Calculated properties

[a mean-field microkinetic model on optB88-vdW//rev-vdW-DF2 (worse than guessing on published processes)] thermal ALD cycle RuCp2/purge/H2O/purge for Ru growth on Ru(10-11), doses: 10 Pa for 2 s then 100 Pa for 10 s, with 5 s purges (remark: this model missed its lab check; the model has no sink for the precursor's carbon, so any that stays limits growth; self-limited growth): net Ru growth per cycle at 300 °C = 0.68 atoms/nm², net Ru growth per cycle at 400 °C = 2.5 atoms/nm²